Simulation summary

crystal, space group, method, V/N [Å3/atom]
AgCdAuGeTe4, "I-4, tetragonal", r2SCAN, 31.9